Calculated properties

- MoZrO4 [P2/c], (010) surface plane: r2SCAN surface energy 1.3 J/m²
- PdLa [Cmcm], (101) surface plane: r2SCAN surface energy 0.9 J/m²
- PdK2As2 [Cmcm], (110) surface plane: r2SCAN+rVV10 surface energy 0.4 J/m²
- Zr2TcAl [Fm-3m], (331) surface: r2SCAN surface energy 1.9 J/m²